First-principles data

Compound  Symmetry  System  Theory  Remark  m_e* [m_0]
Hg4PbSeTe4  Imm2  -  HSE06 hybrid DFT  -  0.28
NaO2Br  C2/c  -  HSE06 hybrid DFT  -  0.72
CrInCs2Cl6  Fm-3m  -  MVS  not the ground state  1.21
Cs3MoO3H3  R3  +1% uniaxial strain along [1-100]  HSE06 hybrid DFT  -  1.01
ordered BeZnS0.5Te1.5  Pmm2  -  r2SCAN meta-GGA  -  0.33
chalcopyrite GaCuTe2  -  uniaxial strain ∥ [110]: -0.5%  HSE06 hybrid DFT  -  0.10
Cd2BeMgTe4  P3m1  constrained to the MgBeZn2Te4 lattice  HSE06 hybrid DFT  -  0.18
Mg3SSeTe  Imm2  -  DFT (PBEsol)  -  0.21
scheelite NbLuO4  -  under biaxial strain of +2.4% in the (001) plane, other dimensions fixed  r2SCAN meta-GGA  -  2.24
Ag3P11  Cm  -  r2SCAN meta-GGA  -  0.51
3R-CuScO2  -  (0001) in-plane biaxial strain of +4.5%  DFT (PBEsol)  -  0.70
AlLiSe2  I-42d  -  r2SCAN meta-GGA  -  0.40